GGA-PBEsol run on grain-boundary diffusion of Pd along the (101̄1)[12̄10] symmetric tilt boundary of hcp Ru (remark: the same calculation in r2SCAN missed its lab check) finished: E_segr vs the solute in its ground-state site in bulk Ru (<0 = bound) = -0.12 eV